Calculated properties

1. ordered Si0.75Ge0.25C (Amm2), under an applied pressure of 3 GPa: vdW-DF3-opt2 volume per atom 11.2 Å³ per atom
2. Au5LaS4 (P-1): GW (G0W0 from HSE06) calculated E_g^dir 1.715 eV
3. La5As4Bi (I4/mmm), -1% uniaxial strain parallel to [110]: GGA-PBEsol N(E) within ~0.2 eV of E_F 0.108 states/eV per atom, energy relative to the unstrained structure 1.560 meV atom⁻¹, stress along the uniaxial loading direction (positive for tension) -1.657 GPa
4. NbAg3 (P4/nmm): r2SCAN+rVV10 volume per atom 17.3 Å³ per atom
5. As4Se2S3 (C2/c): HSE06+D3(BJ) calculated E_g^dir 1.589 eV, median optical transition energy E_med 4.740 eV
6. RuTi3Al4 (P4/mmm): HSE (remark: without LO-TO splitting) top zone-centre optical mode 376 cm-1
7. KBaAgHfS4 (P-42c): MS1 calculated bandgap energy 1.90 eV
8. TiCdBaSe4 (P2_1/m), (100)-plane biaxial strain: +2%, cell clamped out of plane: HSE calculated E_g^dir 2.561 eV